DFT results

Compound, Space group, Method, Result
BiSb3Te6, Pm, r2SCAN+D3(BJ), hole mass (harmonic mean over directions) 0.107 m_e; highest zone-centre vibration of the computed cell 168.0 cm⁻¹; energy of mixing from Sb2Te3 and Bi2Te3 in the R-3m structure 1.641 meV/atom
BaCdSnO4, Pmc2_1, HSE06 hybrid DFT, hole mass (harmonic mean over directions) 3.343 m_e